Computed values

At the TM level, LiLa2AuO2Se2 in P-4m2 shows an average volume per atom of 19 Å³ per atom. At the r2SCAN level, Ag2CuAl2 in I4mm shows an E_form of 0.0 eV/atom. According to r2SCAN, Mo5CuAl4 in P4/mmm has a calculated E_g of 0.0 eV. At the r2SCAN+D3(BJ) level, LaFI2 in P63/mmc shows an E_form of -2.9 eV/atom.